First-principles data

H_i near the a-Al₂O₃/a-InGaZnO₄ interface (d = 2.1 Å from interface 1 into a-InGaZnO₄, bonding: 1 O (q = +1), 1 Zn (q = -1)) was studied in r²SCAN (remark: one site in one model; a metastable level in HSE06; the same calculation in HSE06 missed its lab check), where its thermodynamic charge-state transition energy (0/-1) measured from the valence band top of amorphous InGaZnO₄ equals 0.93 eV.
N on O's site near the interface of amorphous SiO2 on amorphous InGaZnO4 (model 2) (6.4 Å into the amorphous InGaZnO4 from interface 1) was studied in r²SCAN (remark: one site in one model; a metastable level in HSE06; the glass itself may hold the carrier; includes a wider rearrangement of the stack; an unsure charge correction; the same calculation in HSE06 missed its lab check), where its thermodynamic charge-state transition energy (+4/+3) measured from the valence band top of amorphous InGaZnO₄ equals 1.33 eV and its thermodynamic charge-state transition energy (+3/+2) measured from the valence band top of amorphous InGaZnO₄ equals 0.79 eV.